NaScSi2O6 (C2/c), (001) surface, 10.3 Å film by DFT (PBEsol) => conduction band minimum below the vacuum level 3.26 eV
Sc2Ga3AlN6 (P3m1) by DFT (PBEsol) => average high-frequency dielectric constant 8.588, orientationally averaged refractive index in the long-wavelength limit 2.931
ordered GaTe0.5Se0.5, neutral vacancy on the Ga sublattice (V_Ga) (next to 1 Ga and 3 Se) in a sheet, 36-atom cell by DFT (PBEsol) (remark: doubtful) => electron work function 5.03 eV
MgBaF2Cl2 (Cm), substitutional O impurity at the Cl site (O_Cl) (site 2 of 4), 1 in 8 by HSE06@PBE => theoretical E_LUMO − E_HOMO 3.574 eV, net spin magnetization integrated over the cell 1 μB, max. atomic spin moment ms 0.444 μB